cubic perovskite YAlO3 in Pm-3m; PBEsol+D3(BJ)-ATM; calculated band gap: 2.8 eV
orthorhombic copper aluminum telluride (CuAlTe₂) in Amm2; r2SCAN meta-GGA; density of states within about 0.2 eV of the Fermi level: 0.224 states/eV per atom; mean Fermi velocity: 8.957 10⁵ m/s
hcp Li in P63/mmc, -2% uniaxial strain along [11-20]; PET-MAD-S 1.6 (machine-learned potential); lowest optical phonon at the zone centre (negative if imaginary): 142.2 cm⁻¹
monoclinic As₃Ga₂PSb₂ in Cm; GGA-PBEsol (remark: doubtful); density of states within about 0.2 eV of the Fermi level: 0.105 states/eV per atom
ReMoO6 in P4mm; PET-MAD-S 1.6 (machine-learned potential); energy relative to the P4212 order: -8.300 meV/atom
cubic platinum palladium silicide (PtPdSi) in F4̄3m; PET-MAD-S 1.6 (machine-learned potential); lowest optical phonon at the zone centre (negative if imaginary): 171.8 cm⁻¹
cubic CeO₂; GGA-PBEsol; lowest optical phonon at the zone centre (negative if imaginary): 283.3 cm⁻¹
monoclinic hafnium niobium titanium silicide (HfNb₂TiSi₈) in Cm; r2SCAN meta-GGA; volume: 15 Å³ per atom